- Si,Sn:HfO2, orthorhombic Pbcn, 3.12% Si + 3.12% Sn on cation sites, fully relaxed, single Hf30SiSnO64 SQS: DFT (PBEsol) (remark: not checked against measurements) minimum pseudocubic lattice parameter 4.886 Å, intermediate pseudo-cubic cell parameter 5.171 Å, longest pseudocubic lattice parameter 5.681 Å
- polar orthorhombic (Pca21) Hf0.5Zr0.5O2 with Be on 3.12% of the cation sites and compensating vacancies on 1.56% of the O sites, in-plane lattice fixed to the polar phase's (111) plane at +2% biaxial strain, most stable orientation of this phase, one Zr16Hf15BeO63 special quasirandom structure: DFT (PBEsol) (remark: not checked against measurements) minimum pseudocubic lattice parameter 5.081 Å, intermediate pseudo-cubic cell parameter 5.099 Å, longest pseudocubic lattice parameter 5.273 Å
- monoclinic (P21/c) HfO2 with Mg on 6.25% of the cation sites and compensating vacancies on 3.12% of the O sites, clamped to the polar phase's (001) plane at -2% biaxial strain, in its own lowest orientation, one quasi-random Hf30Mg2O62 cell: DFT (PBEsol) (remark: not checked against measurements) minimum pseudocubic lattice parameter 4.923 Å, intermediate pseudo-cubic cell parameter 5.099 Å, longest pseudocubic lattice parameter 5.349 Å
- P21/c monoclinic Hf0.5Zr0.5O2 in which N occupies 3.12% and F occupies 3.12% of the anion sites, fully relaxed, single Hf16Zr16O60N2F2 SQS: r2SCAN meta-GGA (remark: not checked against measurements) minimum pseudocubic lattice parameter 5.150 Å, intermediate pseudo-cubic cell parameter 5.198 Å, longest pseudocubic lattice parameter 5.324 Å
- P42/nmc-phase Hf0.5Zr0.5O2 whose cation sites are 6.25% Al and whose anion sites are 3.12% H, fully relaxed, single Hf15Zr15Al2O62H2 SQS: DFT (PBEsol) (remark: not checked against measurements; the tetragonal cell is distorted, and is tetragonal only on average) minimum pseudocubic lattice parameter 5.049 Å, intermediate pseudo-cubic cell parameter 5.058 Å, longest pseudocubic lattice parameter 5.192 Å
- monoclinic (P21/c) Hf0.5Zr0.5O2 with Pr on 12.5% of the cation sites and compensating vacancies on 3.12% of the O sites, stress-free, one quasi-random Hf14Zr14Pr4O62 cell: r2SCAN meta-GGA (remark: not checked against measurements) minimum pseudocubic lattice parameter 5.202 Å, intermediate pseudo-cubic cell parameter 5.254 Å, longest pseudocubic lattice parameter 5.356 Å
- polar orthorhombic (Pca21) Hf0.5Zr0.5O2 with Gd on 6.25% of the cation sites and compensating vacancies on 1.56% of the O sites, in-plane lattice fixed to the polar phase's (001) plane at +2% biaxial strain, most stable orientation of this phase, one Hf15Zr15Gd2O63 special quasirandom structure: DFT (PBEsol) (remark: not checked against measurements) minimum pseudocubic lattice parameter 4.993 Å, intermediate pseudo-cubic cell parameter 5.154 Å, longest pseudocubic lattice parameter 5.364 Å
- non-polar orthorhombic (Pbcn) HfO2 with Ba on 6.25% of the cation sites and Nb on 12.5% of the cation sites, stress-free, one quasi-random Hf26Nb4Ba2O64 cell: DFT (PBEsol) (remark: not checked against measurements) minimum pseudocubic lattice parameter 4.938 Å, intermediate pseudo-cubic cell parameter 5.219 Å, longest pseudocubic lattice parameter 5.668 Å
- monoclinic (P21/c) ZrO2 with Eu on 12.5% of the cation sites and compensating vacancies on 3.12% of the O sites, stress-free, one quasi-random Zr28Eu4O62 cell: HSE06 hybrid DFT (remark: not checked against measurements) minimum pseudocubic lattice parameter 5.202 Å, intermediate pseudo-cubic cell parameter 5.236 Å, longest pseudocubic lattice parameter 5.356 Å